DFT results

With r2SCAN, we obtain for the YSbSe₃ (100) surface (Pnma) an IP of 5.81 eV.
With r2SCAN, we obtain for the (110) surface of zinc-blende CdSe (F-43m) an IP of 5.96 eV. As measured, CdSe (phase not stated) has an ionisation energy of 6.62 eV (single crystal, (110) face, 1x1 surface).
Calculations on the lithium metaborate (011) surface (Pnma) with r2SCAN+rVV10 yield an IP of 6.48 eV.
With r2SCAN, we obtain for the zincblende magnesium telluride (110) surface an IP of 6.10 eV.
Calculations on the Li₂W₄O₈I₃Br₇ (100) surface (P1̄) with r2SCAN+rVV10 yield an IP of 6.22 eV.
Calculations on the LiAgCo₂O₄ (0001) surface (P6₃/mmc) (spin-unpolarized) with r2SCAN+U yield an IP of 3.13 eV.
Calculations on the cubic spinel zinc indate (100) surface with r2SCAN yield an IP of 6.06 eV.
Calculations on the HgPt₂Te₃ (0001) surface (P3̄m1) with r2SCAN+rVV10 yield an IP of 4.94 eV.
With r2SCAN+rVV10, we obtain for the silver(I) tricyanomethanide (010) surface (Ima2) an IP of 6.19 eV.
With r2SCAN, we obtain for the MgHgZn₂S₄ (102) surface (I4̄2m) an IP of 6.32 eV.
Calculations on the dilithium metasilicate (101̄) surface (C2/m) with r2SCAN yield an IP of 6.10 eV.
With r2SCAN, we obtain for the CsBaVO₄ (101) surface (Pnma) an IP of 4.94 eV.